Simulation summary

Ti4SiC2Sb [P-6m2]; DFT-r2SCAN; ΔEf: -0.83 eV/atom
La2RuPd [Fm-3m], neutral Pd-on-La antisite, 32-atom cell; r²SCAN+SOC; N(E) within ~0.4 eV of EF: 0.622 states/eV per atom